Calculated properties

We ran spline MEAM (force field) on molybdenum (space group Im-3m) (under uniaxial strain of +3% in the [111] direction) and found that its strain energy is 10.70 meV atom⁻¹ and its tension-positive uniaxial stress is 7.174 GPa.
We ran MACE-MPA-0+D3(BJ) (machine-learned potential) on B2PSb (space group R3m) (+2% biaxial strain in the (0001) plane) and found that its strain energy is 7.664 meV atom⁻¹ and its average in-plane stress (tensile positive) is 4.152 GPa.